* (101) surface of α-cristobalite SiO₂ with 4.9 Q³ silanols/nm², band of the symmetric Si-C stretch of CH3 bonded to Si (mixed with the symmetric Si-O stretch of O bonded to two Si; one mode per cell) at the reacting site before the step O-SiMe3* + SiH2Cl2 → O-SiH2Cl* + SiMe3Cl (earlier: SiMe3(NMe2) binds at O-H and loses NMe2 as HNMe2), slab model with a cell area of 1.6 nm²: rev-vdW-DF2 (remark: not checked against measurements; less sure, as it couples to atoms that were held) infrared intensity (per cell, field normal to the surface) 5.1 km/mol